Computed values

[HSE06-D3(BJ)//r2SCAN+rVV10] F-terminated α-Al2O3(0001) (15.3 F/nm²), reaction Al(hfac)3* → Al vacancy + Al(hfac)3(g) at a top Al atom (originally bonded to 3 O and 3 F), simulation cell with a 1.37 nm² cross-section parallel to the surface (remark: not checked against measurements): etch product desorption energy = 0.98 eV
[ωB97M-V//r2SCAN+rVV10] pristine MgO(100) surface, reaction Mg(CH3COO)2* + 2 H* (on O) → Mg vacancy holding 2 H + Mg(CH3COO)2(g) at a top Mg atom (originally bonded to 5 O), simulation cell with a 1.41 nm² cross-section parallel to the surface (remark: not checked against measurements; a state may be metastable): etch product desorption energy = 3.09 eV
[RPBE//r2SCAN+rVV10] (11-20)-oriented α-AlF3, reaction Al(CH3)2* + F* → Al vacancy + AlF(CH3)2(g) at a top Al atom (originally bonded to 5 F), simulation cell with a 1.39 nm² cross-section parallel to the surface (remark: not checked against measurements; a state may be metastable): etch product desorption energy = 0.75 eV
[HSE06-D3(BJ)//r2SCAN+rVV10] fluorinated β-Ga2O3(010) with 11.6 F/nm², reaction Ga(OH)* + 2 F* → Ga vacancy + GaF2(OH)(g) at a top Ga atom (originally bonded to 3 F and 2 O), simulation cell with a 1.37 nm² cross-section parallel to the surface (remark: not checked against measurements; the surface is metastable, as it has a lower form): etch product desorption energy = 4.64 eV
[rev-vdW-DF2//r2SCAN+rVV10] ScF3(100) (6-fold coordinated site), reaction Sc(CH3)* + 2 F* → Sc vacancy + ScF2(CH3)(g) at a top Sc atom (originally bonded to 6 F), simulation cell with a 1.62 nm² cross-section parallel to the surface (remark: not checked against measurements; includes a rearrangement of the surface; the vacancy's form may be peculiar to r2SCAN+rVV10): etch product desorption energy = 4.32 eV
[HSE06-D3(BJ)//r2SCAN+rVV10] adsorbate-free In2O3(111) (bixbyite), reaction In(CF3COO)3* + 3 H* (on O) → In vacancy holding 3 H + In(CF3COO)3(g) at a top In atom (originally bonded to 5 O), simulation cell with a 1.78 nm² cross-section parallel to the surface (remark: not checked against measurements; a state may be metastable): etch product desorption energy = 4.58 eV
[rev-vdW-DF2//r2SCAN+rVV10] amorphous-state AlOF, reaction Al(NMe2)3* → Al vacancy + Al(NMe2)3(g) at a top Al atom (originally bonded to 4 F and 2 O), on a reconstructed surface, cell area 1.39 nm² (remark: not checked against measurements; a state may be metastable; one site of one small amorphous model): etch product desorption energy = 3.11 eV
[ωB97M-V//r2SCAN+rVV10] LaF3(0001), reaction La(CO)* + 3 F* → La vacancy + LaF3(CO)(g) at a top La atom (originally bonded to 9 F), 1.33 nm² cell (remark: not checked against measurements): etch product desorption energy = 6.54 eV